hybrid DFT (HSE06) predicts that Al on Si's site in Cu2SiTe3 (Cc) has a (−/0) acceptor level above the valence band of 0.03 eV and a (−/0) acceptor level below the conduction band of 0.84 eV.